PBEsol+D3(BJ) run on alpha-tetrathiafulvalene (C6H4S4) (P21/c), under 6 GPa finished: calculated Eg^dir = 0.732 eV
MACE-MPA-0 (machine-learned potential) run on hexagonal Ru4Co5Ni (P-6m2) finished: bulk modulus K = 218 GPa
WC run on trigonal NiAgAu2In2 (P3m1) finished: near-Fermi-level density of states (DOS, window half-width ≈ 0.2 eV) = 0.303 states/eV per atom
r2SCAN run on monoclinic BaSbAs (P21/m), +1% strain applied along the [001] axis finished: V/N = 33.0 A^3/atom
r2SCAN+rVV10 run on monoclinic Sb3AsSeS2 (Cm) finished: crystallographic density Dx = 4.896 g cm⁻³, avg. NN distance rNN = 2.398 angstrom, lattice parameter a = 6.326 angstrom, unit-cell edge length b = 11.10 angstrom, conventional-cell β = 116.2 °, Sb-site bond length averaged over the 2 nearest neighbours = 2.711 angstrom
PBEsol+DMFT run on monoclinic FePd4Co4 (C2/m) finished: maximum dynamically screened moment of a d shell in the paramagnetic state = 2.805 Bohr magnetons, largest instantaneous d-shell magnetic moment = 2.945 Bohr magnetons
optB88-vdW run on monoclinic AlVSe4 (P2/m) finished: total magnetic moment per atom = 0.06 μ_B/atom
r2SCAN+rVV10 run on tetragonal Sr4Sn3O10 (I4/mmm) (remark: doubtful: it includes the strain energy of another functional's geometry) finished: E_form = -2.64 eV atom⁻¹
HSE06 run on rhombohedral LiNCO (R3m) finished: calculated Eg^dir = 6.497 eV
AM05 run on tetragonal Cd5Sn3 (P4/mmm) (remark: doubtful: it includes the strain energy of another functional's geometry) finished: E_form = 0.04 eV atom⁻¹
MACE-MPA-0 (machine-learned potential) run on orthorhombic NiPt3Te4 (Fmmm), (001) in-plane biaxial strain of +2% finished: elastic strain energy = 4.834 meV/atom, half-trace of the in-plane stress tensor (compression negative) = 1.478 GPa
HSE12s run on ScAl3C3 (P63/mmc) finished: calculated band gap Eg = 0.77 eV